{"formula": "Li2LaTa2O7", "sg": "I4/mmm, No. 139", "case": "relaxed using the r2SCAN functional", "xc": "r²SCAN + Boltzmann transport with a constant mean free path", "remark": "not checked against measurements", "transverse orbital magnetoresistance Δρ/ρ (averaged over three axes, with field times mean free path at 100 T nm) [%]": 0.48, "transverse orbital magnetoresistance Δρ/ρ (averaged over three axes, with field times mean free path at 1000 T nm) [%]": 24, "longitudinal orbital magnetoresistance Δρ/ρ (averaged over three axes, with field times mean free path at 100 T nm) [%]": 0.56, "longitudinal orbital magnetoresistance Δρ/ρ (averaged over three axes, with field times mean free path at 1000 T nm) [%]": 14}
{"formula": "gas-phase unimolecular decomposition of the GeOI2 cation to GeOI + I⁺", "xc": "ωB97M-V//ωB97X-D3(BJ)", "remark": "not checked against measurements", "dissociation energy at 0 K [eV]": 2.77}